First-principles data

initially bare Au(100), after adsorbing 5.9 Br per nm² (1.34 nm² cell) was studied in r2SCAN+rVV10 (remark: from a provisional projection), where its mean ICOHP in the starting surface of the gold–gold back bonds that remain intact, surface Au subsequently bonded to 1 added Br equals -0.71 eV and its mean ICOHP per intact Au–Au back bond in the modified surface, surface Au carrying 1 added Br equals -0.67 eV.